DFT results

formula, space group, system, theory, remark, result
Br2 I1 K1(11-20) slab, R-3m, 7.9 Å thick, vdW-DF-cx, -, conduction band minimum below the vacuum level 3.84 eV
WAlN2, P3m1, -, PET-OMAD-S (machine-learned potential), -, volume 11.1 Å³ per atom
Al6 As1 P5, R3, -, WC, -, formation energy per atom -0.58 eV/atom
Ni1 Si2 Sr1, R3m, -, GGA-PBEsol, -, elastic stiffness c13 43.95 GPa; elastic stiffness c33 110.5 GPa; elastic stiffness c44 39.76 GPa; Poisson's ratio from the Hill-averaged bulk and shear moduli 0.278; aggregate compressional wave velocity VP 5.686 km/s; isotropic aggregate VS 3.155 km/s
CsCl-type VTc, -, "Fe substituting for Tc (Fe(Tc)), 1/16 substitution", r²SCAN, -, unit-cell parameter a 2.997 Å; average bond length at the dopant site (8 nearest neighbors) 2.582 Å; relative change in volume per atom -0.845 %
Ga1 In4 Ti5, P4/mmm, -, GGA-PBEsol, -, volume 17.7 Å³ per atom
Se3 Ta1 Te1 W1, P-6m2, "neutral Ta vacancy defect (Vac(Ta)), 36-atom simulation cell", rev-vdW-DF2, -, DOS within ~0.4 eV of EF 0.379 states/eV per atom
Ti3IrCo2, P4/mmm, "neutral Ti vacancy (8-fold site), 24-atom cell, from the pure elements", r²SCAN, doubtful: it includes the strain energy of another functional's geometry, energy of formation 2.82 eV
Mg15 Sc1, P-6m2, "neutral Mg vacancy defect (Vac(Mg)) (site 5 of 5), scandium-rich, 48 atoms/cell", GGA-PBEsol, -, energy of formation 1.00 eV
O6 Ra2 Sn1 Zr1, Fm-3m, "K substituting for Ra (K(Ra)), 1/8 substitution", r²SCAN, doubtful, cell spin magnetic moment 1 μB
Sr2Al7Si, P-4m2, -, r²SCAN, -, unit-cell parameter a 4.481 Å; unit-cell edge length c 10.93 Å
Ga1 In1 Te3(001) slab, P2_1/c, 11.0 Å thick, HSE, -, theoretical minimum direct energy gap 1.539 eV
Cd1 Hg2 S1 Te2(100) slab, Imm2, 6.7 Å thick, r²SCAN, -, ionization potential (IP) 5.23 eV
Ca1 Ga2 Sr1, -, "film with its surfaces parallel to the (010) planes, ≈8-Å-thick layer with the outermost Ca substituted by Mg, indices in the ordered crystal's lattice basis", r²SCAN, -, theoretical E_gap 0.00 eV
Rb2SrSnTe4, I-42m, "(001) surface, 8.0 Å film", r²SCAN, -, ionization potential (IP) 5.57 eV
In3 Ni2, P-3m1, -, optPBE-vdW, -, DOS within ~0.4 eV of EF 0.372 states/eV per atom
Ti2Ni3Cu3, R32, "(10-10) surface, 3.9 Å film", GGA-PBEsol, -, DOS within ~0.2 eV of EF 0.818 states/eV per atom
Nb3Mo3Al2C4, P3m1, -, r²SCAN, -, DOS within ~0.4 eV of EF 0.524 states/eV per atom
Co2 O7 P2(110) slab, C2/m, 15.0 Å thick, r2SCAN+rVV10, -, largest on-site spin moment 2.687 μB
Nb6 Rh1 W1, Pm-3, "Mn substituting for W (Mn(W)), 1/4 substitution", GGA-PBEsol, -, DOS within ~0.4 eV of EF 0.995 states/eV per atom
Al3 Cu4 Ga1 Y2, P-4m2, "neutral Ga-on-Y antisite defect (Ga(Y)), 30-atom simulation cell", r²SCAN, -, "avg. 1NN radial relaxation around the defect (+ outward, − inward) 0.005 Å; largest host-atom relaxation distance 0.265 Å"
cotunnite HfO2, -, "Fe substituting for Hf (Fe(Hf)), 1/8 substitution", SOGGA11, -, ΔE_sub 8.31 eV
D019 YAl3, P6_3/mmc, "Ga substituting for Al (Ga(Al)), 1/18 substitution", LAK, -, DOS within ~0.4 eV of EF 0.295 states/eV per atom
WAl5, P6322, "Bi substituting for Al (site 3 of 3), 1 in 30", SCAN+rVV10, doubtful: it includes the strain energy of another functional's geometry, ΔE_sub 2.93 eV
Ag2 Cd1 Ge1 Se3 Te1(010) slab, Cm, 8.4 Å thick, HISS, -, theoretical minimum direct energy gap 2.187 eV
Mg3Nb6O11, P-3m1, "Er substituting for Nb, 1 in 12", GGA-PBEsol, -, ΔE_sub -0.15 eV
Te4 Ti1, P4/mcc, -, OFR2, -, volume 28.9 Å³ per atom
As1 Cl1 Te1, P3m1, "atomically thin sheet, 2 monolayers", rVV10, -, hole effective mass (harmonic mean over directions) 0.873 m_e
BaNb4O6, P4/mmm, "H substituting for O (6-fold site), 1 in 24", BEEF-vdW, -, DOS within ~0.4 eV of EF 0.261 states/eV per atom
ScPdAuZn, F-43m, "(110) surface, 13.5 Å film", mTASK, -, DOS within ~0.2 eV of EF 0.436 states/eV per atom
Au2 Sc2 Zn3(100) slab, C2/m, 4.4 Å thick, r2SCAN+rVV10, -, DOS within ~0.2 eV of EF 0.671 states/eV per atom
Al11 Hf5, P4mm, "neutral Al vacancy defect (Vac(Al)) (site 4 of 7), hafnium-rich, 32 atoms/cell", r²SCAN, -, energy of formation 1.27 eV